According to r2SCAN, CuRbF4 in I4/mcm, #140 (without spin polarization) has a ΔHf of -2.14 eV atom⁻¹. According to r2SCAN, MnCaAs2 in P4/nmm, #129 has a volume of 21.0 Å³/atom. At the r²SCAN+rVV10 level, FeAcSi in P4/nmm, #129 shows a D_calc of 7.74 g/cm^3, a formation energy with respect to competing phases of 85 meV atom⁻¹, an E_coh per atom of 4.91 eV atom⁻¹ and a DOS at EF of 0.73 per eV per atom. At the PBE level, dinickel orthosilicate in Fd-3m, #227 shows a net magnetic moment μ of 0.00 Bohr magnetons per atom. At the r2SCAN level, MgV2H7 in I4mm shows a net magnetic moment μ of 0.00 Bohr magnetons per atom. At the TASK level, zinc aluminate spinel in Fd-3m, #227 shows a calculated smallest vertical gap minus fundamental gap at the TASK level of 0.00 eV. At the HSE06 level, Y3O3ICl2 in C2/m, #12 shows a calculated energy band gap of 5.57 eV. According to r2SCAN, SnPbLi5 in R3m, #160 has a bulk modulus of 29 GPa. At the r2SCAN level, Nb3Ba2KO10 in Amm2, #38 shows a volume of 15.2 Å³/atom. According to r2SCAN, W2KrTe4 in P-3m1, #164 has a calculated energy band gap of 1.03 eV. At the r²SCAN+D4 level, NH4Se2Cl3 in P-1, #2 shows a D_calc of 2.55 g/cm^3 and a formation energy with respect to competing phases of 31 meV atom⁻¹. According to r²SCAN, from the Fermi surface, NiCo in R-3m, #166 has a mean intraband plasma frequency of 7.53 eV.